Computed values

[r2SCAN+rVV10, from the elastic constants] tetragonal EuTe2 (P4/nmm, tetragonal): longitudinal sound velocity vl (polycrystalline average) = 3.24 km/s, vt (polycrystal) = 1.75 km/s, elastic Debye temperature = 181 K
[PBEsol, from the elastic constants] orthorhombic B8LuNi2Sc (Amm2, orthorhombic): longitudinal sound velocity vl (polycrystalline average) = 8.05 km/s, vt (polycrystal) = 4.87 km/s, elastic Debye temperature = 771 K